DFT results

At the DFT (r2SCAN) level, Ag₇Nb(SO₄)₆ (R3̄, no. 148) shows a number of 2p electrons per oxygen atom in filled states of 4.9 and a normalized first moment of the occupied O 2p projected density of states about the VBM of -4.38 eV. According to DFT (r2SCAN), WRh₂Pt (I4/mmm, no. 139) has a number of 5d electrons per tungsten atom in filled states of 4.7, a centroid of the occupied W 5d PDOS (EF = 0) of -3.39 eV, a number of 4d electrons per rhodium atom in filled states of 8.2, a centroid of the occupied Rh 4d PDOS (EF = 0) of -3.11 eV, a number of 5d electrons per platinum atom in filled states of 8.8 and a centroid of the occupied Pt 5d PDOS (EF = 0) of -4.08 eV. According to r2SCAN+rVV10, La₆PtBr₁₀ (P1̄, no. 2) has a number of 5d electrons per lanthanum atom in filled states of 1.8, a normalized first moment of the occupied La 5d projected density of states about the VBM of -3.23 eV, a number of 4f electrons per lanthanum atom in filled states of 0.2, a normalized first moment of the occupied La 4f projected density of states about the VBM of -3.16 eV, a number of 5d electrons per platinum atom in filled states of 8.5 and a normalized first moment of the occupied Pt 5d projected density of states about the VBM of -3.82 eV. According to r2SCAN+rVV10, Y6MnBi2 (P-62m) has a number of 6p electrons per bismuth atom in filled states of 3.9 and a centroid of the occupied Bi 6p PDOS (EF = 0) of -3.18 eV. According to DFT (r2SCAN), Zr₂CoPdCu₂In₂ (P4̄m2, no. 115) has a number of 3d electrons per copper atom in filled states of 9.7, a centroid of the occupied Cu 3d PDOS (EF = 0) of -3.36 eV, a number of 5s electrons per indium atom in filled states of 1.1, a centroid of the occupied In 5s PDOS (EF = 0) of -6.63 eV, a number of 5p electrons per indium atom in filled states of 2.7 and a centroid of the occupied In 5p PDOS (EF = 0) of -3.07 eV. At the DFT (r2SCAN) level, Th₂AlSi₂ (Immm, no. 71) shows a number of 6d electrons per thorium atom in filled states of 2.9, a centroid of the occupied Th 6d PDOS (EF = 0) of -2.48 eV, a number of 5f electrons per thorium atom in filled states of 0.5, a centroid of the occupied Th 5f PDOS (EF = 0) of -1.70 eV, a number of 3p electrons per aluminum atom in filled states of 2.0 and a centroid of the occupied Al 3p PDOS (EF = 0) of -3.30 eV. According to r2SCAN+rVV10, HfCuBi (Pmma) has a number of 5d electrons per hafnium atom in filled states of 3.1, a centroid of the occupied Hf 5d PDOS (EF = 0) of -2.32 eV, a number of 3d electrons per copper atom in filled states of 9.6, a centroid of the occupied Cu 3d PDOS (EF = 0) of -3.65 eV, a number of 6s electrons per bismuth atom in filled states of 1.8 and a centroid of the occupied Bi 6s PDOS (EF = 0) of -10.79 eV. At the r2SCAN+rVV10 level, RuBi₄I₂ (I4/m, no. 87) shows a number of 4d electrons per ruthenium atom in filled states of 7.5, a normalized first moment of the occupied Ru 4d projected density of states about the VBM of -1.90 eV, a number of 6s electrons per bismuth atom in filled states of 1.9, a normalized first moment of the occupied Bi 6s projected density of states about the VBM of -10.37 eV, a number of 6p electrons per bismuth atom in filled states of 2.9 and a normalized first moment of the occupied Bi 6p projected density of states about the VBM of -2.54 eV.